Calculated properties

1. melilite-type Sr2ZnSi2O7: DD-RSH-CAM with spin-orbit coupling calculated band-gap energy 8.18 eV
2. Li2Al2Si (I41/amd): r²SCAN mass density 1.89 g cm⁻³, atomisation energy per atom 3.16 eV/atom, density of states at the Fermi level 0.224 per eV per atom
3. NaLuHg2O4 (P2/c): r²SCAN formation energy from the elements -1.76 eV/atom
4. CaPt2Zn2 (I4/mmm): r2SCAN, for the best-conducting or the mean polarisation energy of the lowest-lying plasmon mode for the most conducting or the mean polarization 6.89 eV